Computed values

According to DFT-PBEsol, substitutional indium on the tin site (site 1 of 2) in PtSe8Sn2Ti (space group P3m1) (1-in-6 replacement) (remark: doubtful: it includes the strain energy of another functional's geometry) has a substitutional energy of 0.09 eV.
According to DFT-r2SCAN, Cu substituting for Ni in ScRh2Ni (space group P4/mmm) (1 in 8) has a substitutional energy of 0.05 eV.